DFT results

HfSeTe [No. 156], two-dimensional structure, 3 layers
functional: PBE+D3(BJ)
electronic density of states near the Fermi level (within about 0.2 eV): 0.212 states/eV per atom

Ru (elemental ruthenium), (10-10) facet, 14.0 Å film
functional: DFT-PBE
electronic density of states near the Fermi level (within about 0.2 eV): 1.183 states/eV per atom

PbSi2Ge3 [No. 44], (010) facet, 18.4 Å film
functional: DFT-PBE
electronic density of states near the Fermi level (within about 0.2 eV): 0.164 states/eV per atom

ZrCoH3 [Cmcm]
functional: DFT (LDA)
electronic density of states near the Fermi level (within about 0.2 eV): 0.465 states/eV per atom
spin polarization near E_F: 1.99 %
largest single-site spin moment (m_max): 0.423 Bohr magnetons

α-Sn [Fd-3m]
functional: PBEsol+D3
remark: doubtful
electronic density of states near the Fermi level (within about 0.2 eV): 0.061 states/eV per atom

Fe2PtNi [No. 47], (110) facet, 4.2 Å film
functional: optB88-vdW
electronic density of states near the Fermi level (within about 0.2 eV): 1.101 states/eV per atom
spin polarization near E_F: -63.23 %
largest single-site spin moment (m_max): 3.035 Bohr magnetons

NiCuSe2S2 [No. 10], (110) facet, 8.7 Å film
functional: DFT-PBE
electronic density of states near the Fermi level (within about 0.2 eV): 0.583 states/eV per atom

MnCo3 [P4/mmm], (110) surface, 5.9 Å film
functional: WC
electronic density of states near the Fermi level (within about 0.2 eV): 1.193 states/eV per atom
spin polarization near E_F: -35.00 %
largest single-site spin moment (m_max): 3.381 Bohr magnetons

TaSe2 (tantalum(IV) selenide) [No. 194], two-dimensional structure, 3 layers
functional: PBE+D3(BJ)
electronic density of states near the Fermi level (within about 0.2 eV): 0.803 states/eV per atom

TaMoS4 [Pm], sheet, 2 layers
functional: DFT-r2SCAN
electronic density of states near the Fermi level (within about 0.2 eV): 0.425 states/eV per atom

Li5Sn2 [R-3m], (0001) surface, 13.2 Å film
functional: DFT-r2SCAN
electronic density of states near the Fermi level (within about 0.2 eV): 0.485 states/eV per atom

rhombohedral elemental bismuth, (11-20) facet, 11.5 Å film
functional: DFT-r2SCAN
remark: doubtful
electronic density of states near the Fermi level (within about 0.2 eV): 0.085 states/eV per atom